{"compound": "clean monoclinic HfO₂(-111) surface", "system": "surface Hf atom (bonded to 6 O, and to Cl of the adsorbate; 1.3 Å below the adsorbate-free surface's top heavy atom; one of 4 alike) beside reacted PCl3 (split into Cl2P (on Hf and O) and Cl (on Hf)), surface concentration Γ = 0.76 nm⁻²", "method": "PBEsol ΔSCF on r2SCAN+rVV10 geometries", "remark": "its lab check passed, but had no case like this; its calibration, in a metal, may not carry over; other products may be lower; less sure for a transition metal in a compound", "Hf 4f7/2 core ionization energy (relative to the vacuum level of the surface with no adsorbate, calibrated using one experimental peak) [eV]": 21.37}